1. amorphous InGaZnO4, Ga atom (bonded to 4 O at 1.81 to 1.92 Å), defect-free, quenched sample 1: DFT (r2SCAN) (remark: such values missed their lab check; a learned potential made the glass) ⁷¹Ga QCC (C_Q) 14.4 MHz, quadrupolar asymmetry 0.40